According to RPBE//r²SCAN+rVV10, a restructured bare (010)-oriented beta-Ga2O3 surface after exchanging 7.3 × 10¹⁴ O atoms/cm² for 2 Cl apiece (surface unit cell of 1.37 nm²) (remark: a rebuilt layer, which a real surface needn't reach) has a shift of the vacuum level from the unmodified surface (against the potential deep in the slab) of 0.61 eV.